hydroxylated (101) face of α-cristobalite SiO2 with 4.9 OH nm⁻² present as single silanols, band of the antisymmetric N-C stretch of CH3 bonded to N (mixed with the rock of CH3 bonded to N; one mode per cell) at the reacting site after the step O-Hf(C5H5)(NMe2)2* → O-HfH(C5H5)(NMe2)* + MeN=CH2 (earlier: HfCp(NMe2)3 binds at O-H and loses NMe2 as HNMe2), in-plane cell area of 1.6 nm² by DFT-PBEsol (remark: the product may have lower forms) => mean length of the stretching bonds 1.446 Å
alpha-alumina (#167), point defect Mn_{Al}, charge -1, spin 5/2, about C3 symmetry, nucleus: Al with 6 O at 1.85 to 1.99 Å, 3.41 Å from the atom with the most spin, mean of 3 alike by DFT-HSE06 => quadrupole coupling eQVzz/h of ²⁷Al -5.44 MHz, field-gradient asymmetry η 0.29, net spin on the atom (in its Voronoi cell) 0.003 electrons, net s spin on the atom (in its PAW sphere) 0.001 electrons, net p spin on the atom (in its PAW sphere) 0.001 electrons, net d spin on the atom (in its PAW sphere) 0.001 electrons
monoclinic hafnium oxide (#14), Ba_{Hf}-Li_{i} complex, charge 0, spin 1/2, about C1 symmetry, nucleus: O with 3 Hf at 2.04 to 2.12 Å, 2.63 Å from the atom with the most spin by DFT-HSE06 (remark: this charge is never the stable one) => isotropic ¹⁷O hyperfine coupling a -7.26 MHz, axial ¹⁷O hyperfine coupling b (A∥ = a + 2b) -4.72 MHz, quadrupole coupling eQVzz/h of ¹⁷O -0.72 MHz, field-gradient asymmetry η 0.62, net spin on the atom (in its Voronoi cell) 0.025 electrons, net s spin on the atom (in its PAW sphere) 0.001 electrons
a-In-Ga-Zn-O (In:Ga:Zn = 4:1:1) containing an H_i defect, model 6 (174 atoms/cell), Fermi level at E_C, reservoir ½H2 by DFT-HSE06 (remark: a learned potential made the glass; the activation energy is too high, to judge by measurements) => lowest formation energy plus long-range migration barrier (charge +1) -0.17 eV